DFT results

With HSE06 on r2SCAN geometries, we obtain for a Zn atom (bonded to 4 O; 3.15 Å from the defect) at an O vacancy (charge +2; the missing O was bonded to 2 In, 1 Ga and 1 Zn; nearest metals Ga at 2.1 Å, In at 2.4 Å, Zn at 2.6 Å, In at 2.8 Å and Zn at 3.2 Å) in InGaZnO$_{4}$ in the amorphous phase (remark: such values missed their lab check; a learned potential made the glass; includes a lasting rearrangement of the glass) an electric quadrupole interaction constant C_Q(⁶⁷Zn) of 26.3 MHz. Calculations on a Zn atom (bonded to 4 O; 3.59 Å from the defect) at an O vacancy holding two H (charge 0; as two H on metals; the missing O was bonded to 4 Zn; nearest metals Zn at 1.9 Å, Zn at 2.0 Å, Zn at 2.1 Å, Zn at 2.1 Å and Zn at 3.7 Å) in amorphous InGaZnO_x (In/Ga/Zn molar ratio 1/1/4) with LAK on r2SCAN geometries (remark: such values missed their lab check; a learned potential made the glass; includes a lasting rearrangement of the glass) yield an electric quadrupole interaction constant C_Q(⁶⁷Zn) of 16.7 MHz.